With DFT (r2SCAN), we obtain for an In atom (bonded to 6 O at 2.08 to 2.63 Å) in reduced-density amorphous InGaZnO4 (ρ = 5.24 g cm⁻³) (undefected host, quenched structure no. 7) (remark: such values missed their lab check, which had only other elements; a learned potential made the glass) a C_Q (e²qQ/h) of ¹¹⁵In of 202 MHz and a quadrupolar asymmetry parameter ηQ of 0.40.